First-principles data

In-Ga-O in the amorphous phase (In:Ga at. ratio 1:5), O atom (bonded to 3 Ga; 3.80 Å from the defect) at an O vacancy (charge 0; the missing O was bonded to 1 In and 2 Ga; nearest metals Ga at 1.6 Å, Ga at 2.1 Å, In at 2.2 Å, Ga at 3.0 Å and Ga at 3.3 Å) by r2SCAN (remark: such values missed their lab check; a learned potential made the glass) → C_Q(¹⁷O) 4.82 MHz, quadrupolar asymmetry 0.56
Ga-Zn-O in the amorphous phase (Ga:Zn at. ratio 1:1), O atom (bonded to 2 Ga and 2 Zn; 3.63 Å from the defect) at interstitial H (charge -1; as H on metal; nearest metals Zn at 1.7 Å, Zn at 1.7 Å, Ga at 2.6 Å, Ga at 3.0 Å and Zn at 3.4 Å) by r2SCAN (remark: such values missed their lab check; a learned potential made the glass; the structure isn't a minimum in HSE06; usually not the lowest form at this charge) → C_Q(¹⁷O) -3.39 MHz, quadrupolar asymmetry 0.39
Ga-Zn-O in the amorphous phase (Ga:Zn at. ratio 5:1), O atom (bonded to 2 Ga; to 2 Ga and 1 Zn without the defect; 3.84 Å from the defect) at interstitial H (charge -1; as a hydroxyl; nearest metals Ga at 2.3 Å, Ga at 2.4 Å, Ga at 2.6 Å, Ga at 2.7 Å and Zn at 3.1 Å) by r2SCAN (remark: such values missed their lab check; a learned potential made the glass; metals trap two of the electrons; the sign means little, as η is near 1) → C_Q(¹⁷O) -4.61 MHz, quadrupolar asymmetry 0.94
In-Zn-O in the amorphous phase (In:Zn at. ratio 1:3), O atom (bonded to 2 In and 2 Zn; to 1 In and 2 Zn without the defect; 3.82 Å from the defect) at an O vacancy holding one H (charge -1; as H on metal; the missing O was bonded to 3 In and 1 Zn; nearest metals Zn at 1.8 Å, In at 1.9 Å, Zn at 2.0 Å, In at 2.8 Å and In at 3.7 Å) by LAK on r2SCAN geometries (remark: such values missed their lab check; a learned potential made the glass; it may ionize in a larger cell; metals trap two of the electrons, and in HSE06 such forms are almost never as stable as charge +1; includes a lasting rearrangement of the glass) → C_Q(¹⁷O) 1.63 MHz
In-Ga-O in the amorphous phase (In:Ga at. ratio 2:1), O atom (bonded to 2 In and 1 Ga; 3.72 Å from the defect) at interstitial H (charge -1; as H on metal; nearest metals In at 1.7 Å, Ga at 2.6 Å, In at 2.8 Å, In at 3.0 Å and In at 3.4 Å) by r2SCAN (remark: such values missed their lab check; a learned potential made the glass; usually not the lowest form at this charge; includes a lasting rearrangement of the glass) → C_Q(¹⁷O) 4.71 MHz, quadrupolar asymmetry 0.67
amorphous multicomponent oxide with In, Ga and Zn cations in a mole ratio of 3:2:1, O atom (bonded to 2 In and 1 Ga; 2.89 Å from the defect) at an O vacancy with one H 2.0 Å away (charge -1; as H on metal; the missing O was bonded to 3 In and 1 Ga; the metals nearest to the vacant site are Ga at 1.8 Å, In at 1.8 Å, In at 2.2 Å, In at 2.4 Å and Ga at 3.8 Å) by LAK on r2SCAN geometries (remark: such values missed their lab check; a learned potential made the glass; it may ionize in a larger cell; metals trap two of the electrons, and in HSE06 such forms are almost never as stable as charge +1) → C_Q(¹⁷O) 4.66 MHz
In-Ga-O in the amorphous phase (In:Ga at. ratio 1:1), O atom (bonded to 3 In; 3.13 Å from the defect) at an O vacancy (charge 0; the missing O was bonded to 2 In and 2 Ga; nearest metals In at 2.0 Å, Ga at 2.0 Å, Ga at 2.4 Å, In at 2.9 Å and In at 3.4 Å) by r2SCAN (remark: such values missed their lab check; a learned potential made the glass) → C_Q(¹⁷O) 4.41 MHz, quadrupolar asymmetry 0.67
amorphous multicomponent oxide with In, Ga and Zn cations in a mole ratio of 2:1:3, O atom (bonded to 2 In, 1 Ga and 1 Zn; 3.06 Å from the defect) at an O vacancy (charge 0; the missing O was bonded to 2 In and 1 Zn; nearest metals In at 2.0 Å, Zn at 2.3 Å, In at 2.6 Å, Zn at 2.6 Å and In at 3.0 Å) by r2SCAN (remark: such values missed their lab check; a learned potential made the glass; it may ionize in a larger cell) → C_Q(¹⁷O) 2.30 MHz, quadrupolar asymmetry 0.64
amorphous multicomponent oxide with In, Ga and Zn cations in a mole ratio of 3:1:1, O atom (bonded to 3 In and 1 Ga; 2.76 Å from the defect) at an O vacancy holding one H (charge +1; as H on metal; the missing O was bonded to 3 In; nearest metals In at 2.0 Å, In at 2.1 Å, In at 2.3 Å, Zn at 2.8 Å and Ga at 3.3 Å) by LAK on r2SCAN geometries (remark: such values missed their lab check; a learned potential made the glass; includes a lasting rearrangement of the glass) → C_Q(¹⁷O) 2.72 MHz
amorphous Ga-Zn oxide (Ga:Zn = 2:1), O atom (bonded to 2 Ga and 1 Zn; 2.07 Å from the defect) at interstitial H (charge +1; as a hydroxyl; nearest metals Ga at 2.5 Å, Ga at 2.6 Å, Ga at 2.7 Å, Zn at 2.9 Å and Ga at 2.9 Å) by LAK on r2SCAN geometries (remark: such values missed their lab check; a learned potential made the glass; includes a lasting rearrangement of the glass) → C_Q(¹⁷O) 4.42 MHz
In-Zn-O in the amorphous phase (In:Zn at. ratio 1:2), O atom (bonded to 3 In and 1 Zn at 1.90 to 2.21 Å), defect-free, quenched sample 5 by r2SCAN with semicore states (remark: such values missed their lab check; a learned potential made the glass) → C_Q(¹⁷O) -2.40 MHz
amorphous multicomponent oxide with In, Ga and Zn cations in a mole ratio of 4:1:1, O atom (bonded to 3 In and 1 Zn; 3.36 Å from the defect) at interstitial H (charge +1; as a hydroxyl; nearest metals Zn at 2.5 Å, In at 2.6 Å, In at 2.6 Å, In at 3.3 Å and Zn at 3.4 Å) by HSE06 on r2SCAN geometries (remark: such values missed their lab check; a learned potential made the glass) → C_Q(¹⁷O) -2.89 MHz
amorphous multicomponent oxide with In, Ga and Zn cations in a mole ratio of 1:4:1, O atom (bonded to 3 Ga; 3.46 Å from the defect) at an O vacancy holding two H (charge +2; as one H on metal and a hydroxyl; the missing O was bonded to 2 Ga and 1 Zn; nearest metals Ga at 1.8 Å, Ga at 1.9 Å, Zn at 2.6 Å, Ga at 2.9 Å and Ga at 3.7 Å) by HSE06 on r2SCAN geometries (remark: such values missed their lab check; a learned potential made the glass) → C_Q(¹⁷O) 6.22 MHz
amorphous Ga2O3, O atom (bonded to 3 Ga at 1.83 to 1.91 Å) (the 4th highest in coupling of 5 such), defect-free, quenched sample 5 by LAK on r2SCAN geometries (remark: such values missed their lab check; a learned potential made the glass) → C_Q(¹⁷O) 5.32 MHz
amorphous In₂O₃, O atom (bonded to 4 In; 3.15 Å from the defect) at interstitial H (charge -1; as H on metal; nearest metals In at 2.0 Å, In at 2.1 Å, In at 2.4 Å, In at 2.8 Å and In at 3.3 Å) by LAK on r2SCAN geometries (remark: such values missed their lab check; a learned potential made the glass; usually not the lowest form at this charge) → C_Q(¹⁷O) -2.37 MHz
amorphous InGaZnO₄ cooled from the melt at 3 K/ps, O atom (bonded to 4 In; 3.78 Å from the defect) at an O vacancy (charge 0; the missing O was bonded to 2 In and 2 Zn; nearest metals In at 1.9 Å, In at 1.9 Å, Zn at 2.2 Å, Zn at 2.3 Å and Ga at 3.4 Å) by HSE06 on r2SCAN geometries (remark: such values missed their lab check; a learned potential made the glass) → C_Q(¹⁷O) 1.55 MHz
In-Zn-O in the amorphous phase (In:Zn at. ratio 1:1), O atom (bonded to 1 In and 3 Zn; 3.60 Å from the defect) at interstitial H (charge +1; as a hydroxyl; nearest metals In at 2.6 Å, In at 2.7 Å, In at 2.8 Å, Zn at 3.0 Å and In at 3.1 Å) by LAK on r2SCAN geometries (remark: such values missed their lab check; a learned potential made the glass) → C_Q(¹⁷O) 2.79 MHz
amorphous In-Ga oxide (In:Ga = 3:1), O atom (neighbours Ga at 1.87 Å (which has 4 O), Ga at 1.94 Å (3 O), In at 2.21 Å (6 O); 3.27 Å from the defect) at an O vacancy (charge 0; the missing O was bonded to 2 In and 2 Ga; nearest metals Ga at 1.5 Å, Ga at 1.7 Å, In at 2.5 Å, In at 2.7 Å and In at 3.6 Å) by r2SCAN (remark: such values missed their lab check; a learned potential made the glass) → C_Q(¹⁷O) 4.33 MHz, quadrupolar asymmetry 0.71
amorphous multicomponent oxide with In, Ga and Zn cations in a mole ratio of 1:3:6, O atom (bonded to 4 Zn; 3.41 Å from the defect) at an O vacancy (charge 0; the missing O was bonded to 1 Ga and 2 Zn; nearest metals Zn at 1.3 Å, Ga at 1.6 Å, Ga at 2.8 Å, Zn at 2.9 Å and Zn at 3.4 Å) by LAK on r2SCAN geometries (remark: such values missed their lab check; a learned potential made the glass) → C_Q(¹⁷O) 2.81 MHz
amorphous multicomponent oxide with In, Ga and Zn cations in a mole ratio of 10:1:1, O atom (bonded to 3 In; 3.57 Å from the defect) at interstitial H (charge +1; as a hydroxyl; nearest metals In at 2.8 Å, In at 2.9 Å, In at 2.9 Å, In at 3.0 Å and In at 3.0 Å) by LAK on r2SCAN geometries (remark: such values missed their lab check; a learned potential made the glass; includes a lasting rearrangement of the glass) → C_Q(¹⁷O) 4.46 MHz
amorphous multicomponent oxide with In, Ga and Zn cations in a mole ratio of 1:1:2, O atom (bonded to 2 In and 1 Ga; 3.79 Å from the defect) at an O vacancy holding two H (charge +2; as one H on metal and a hydroxyl; the missing O was bonded to 1 Ga and 2 Zn; nearest metals Ga at 1.9 Å, Zn at 2.0 Å, Zn at 2.5 Å, Ga at 3.3 Å and Zn at 3.4 Å) by HSE06 on r2SCAN geometries (remark: such values missed their lab check; a learned potential made the glass) → C_Q(¹⁷O) 5.48 MHz
In-Zn-O in the amorphous phase (In:Zn at. ratio 5:1), O atom (bonded to 4 In; 3.10 Å from the defect) at an O vacancy holding one H (charge +1; as H on metal; the missing O was bonded to 3 In; nearest metals In at 2.0 Å, In at 2.0 Å, In at 2.2 Å, Zn at 3.3 Å and In at 3.6 Å) by LAK on r2SCAN geometries (remark: such values missed their lab check; a learned potential made the glass) → C_Q(¹⁷O) -1.80 MHz
Ga-Zn-O in the amorphous phase (Ga:Zn at. ratio 1:2), O atom (bonded to 1 Ga and 3 Zn; 3.13 Å from the defect) at an O vacancy holding two H (charge +2; as one H on metal and a hydroxyl; the missing O was bonded to 1 Ga and 3 Zn; nearest metals Ga at 1.7 Å, Zn at 2.1 Å, Zn at 2.3 Å, Zn at 2.9 Å and Ga at 3.4 Å) by HSE06 on r2SCAN geometries (remark: such values missed their lab check; a learned potential made the glass) → C_Q(¹⁷O) -2.16 MHz
In-Ga-O in the amorphous phase (In:Ga at. ratio 1:2), O atom (bonded to 3 Ga; 2.59 Å from the defect) at interstitial H (charge -1; as a hydroxyl; nearest metals Ga at 2.4 Å, Ga at 2.5 Å, Ga at 2.6 Å, Ga at 2.6 Å and In at 2.8 Å) by LAK on r2SCAN geometries (remark: such values missed their lab check; a learned potential made the glass; metals trap two of the electrons, and in HSE06 such forms are almost never as stable as charge +1; includes a lasting rearrangement of the glass) → C_Q(¹⁷O) 5.26 MHz
amorphous multicomponent oxide with In, Ga and Zn cations in a mole ratio of 2:1:2, O atom (bonded to 3 In and 1 Ga; 3.05 Å from the defect) at an O vacancy holding two H (charge 0; as two H on metals; the missing O was bonded to 3 In and 1 Zn; nearest metals In at 2.0 Å, Zn at 2.1 Å, In at 2.2 Å, In at 2.3 Å and Zn at 3.6 Å) by LAK on r2SCAN geometries (remark: such values missed their lab check; a learned potential made the glass) → C_Q(¹⁷O) -3.83 MHz
amorphous multicomponent oxide with In, Ga and Zn cations in a mole ratio of 1:3:2, O atom (bonded to 2 In and 1 Ga; 2.89 Å from the defect) at an O vacancy holding one H (charge +1; as H on metal; the missing O was bonded to 2 In, 1 Ga and 1 Zn; nearest metals In at 2.0 Å, Zn at 2.1 Å, In at 2.4 Å, Ga at 3.0 Å and Ga at 3.3 Å) by HSE06 on r2SCAN geometries (remark: such values missed their lab check; a learned potential made the glass) → C_Q(¹⁷O) 4.06 MHz
amorphous multicomponent oxide with In, Ga and Zn cations in a mole ratio of 2:1:1, O atom (bonded to 3 In and 1 Ga; 3.13 Å from the defect) at an O vacancy holding one H (charge +1; as H on metal; the missing O was bonded to 3 In; nearest metals In at 1.9 Å, In at 2.1 Å, In at 2.3 Å, In at 3.1 Å and Ga at 3.3 Å) by HSE06 on r2SCAN geometries (remark: such values missed their lab check; a learned potential made the glass) → C_Q(¹⁷O) -2.35 MHz